Computed values

According to r2SCAN, Ag2GeS3 (#14) (remark: doubtful) has a m_h* (harmonic average over directions) of 1.329 m_e.
At the revPBE0+SOC level, Cu2HgSnSSe3 (#8) shows a calculated max. energy gap near E_F of 1.103 eV and a calculated gap between the highest occupied and lowest unoccupied levels of 1.103 eV.
According to r2SCAN, Ag8Sb (I4/mmm) has an a of 8.784 Å, a unit cell dimension c of 4.242 Å, a mass density of 9.992 g/cm3, an average nearest-neighbor distance of 2.882 Å and a shortest nearest-neighbor distance of 2.848 Å.
At the HSE12 level, a (010) slab of PtSeTe (#11) (d_slab = 9.8 Å) shows an electron work function of 5.1 eV.
According to SCAN+rVV10, the (100) surface of Sb4SeTe5 (Imm2) (4.3 Å film) (remark: doubtful) has a density of electronic states g(E) within roughly 0.2 eV on either side of the Fermi level of 0.356 states/eV per atom.
According to r²SCAN-L, the point defect V_Zr[0] (next to 1 C and 2 O) in Zr4CO (#10) (24-atom host supercell, chemical potentials taken from the elemental phases) (remark: doubtful: it includes the strain energy of another functional's geometry) has a formation enthalpy of 2.9 eV.
According to BEEF-vdW, the point defect Mn_Ta in Ta2V3Ni (#166) (1 of 8 replaced) (remark: doubtful: it includes the strain energy of another functional's geometry) has an energy of substitution of 0.9 eV.
According to PBEsol, the point defect O_i[0] in ScCu6Si2 (#123) (36-atom host supercell, chemical potentials taken from the elemental phases) has a formation enthalpy of -1.6 eV.
According to PBEsol, Cu2CdGeSeS3 (#8) has a median photon energy of the optical transitions of 3.340 eV and an alloy formation enthalpy from the I-42m parent compounds Cu2CdGeSe4 and Cu2CdGeS4 of 3.159 meV/atom.
At the r2SCAN level, the point defect Al_W in W (1 of 32 replaced) shows a density of electronic states g(E) within roughly 0.4 eV on either side of the Fermi level of 0.383 states/eV per atom.
At the BEEF-vdW level, the point defect Al_Ta[0] (site 3 of 3) in Ta3CrAl2C2 (#156) (cell size N_atoms = 32) shows a density of electronic states g(E) within roughly 0.4 eV on either side of the Fermi level of 0.459 states/eV per atom.
At the vdW-DF-C09 level, the point defect Cd_Sn in La2Sn2O7 pyrochlore (1 of 8 replaced) shows a net spin magnetic moment per cell of 2 μB and a largest atomic spin magnetic moment of 0.223 μB.
According to LDA, the point defect V_O[0] in BaSr2AlO (#47) (30-atom host supercell, chemical potentials taken from the elemental phases) has a formation enthalpy of 7.1 eV.
At the vdW-DF-cx level, the (100) surface of LaHfNbN3 (P21/m) (16.7 Å film) shows a density of electronic states g(E) within roughly 0.2 eV on either side of the Fermi level of 0.391 states/eV per atom.
At the r2SCAN level, the point defect V_Se[0] (site 1 of 2) in Cd5ZnS2Se4 (#157) (cell size N_atoms = 36) shows a calculated max. energy gap near E_F of 1.865 eV and a calculated gap between the highest occupied and lowest unoccupied levels of 1.865 eV.
According to BEEF-vdW, the (10-11) surface of Y4SeS2 (R-3m) (13.3 Å film) has a density of electronic states g(E) within roughly 0.2 eV on either side of the Fermi level of 0.706 states/eV per atom.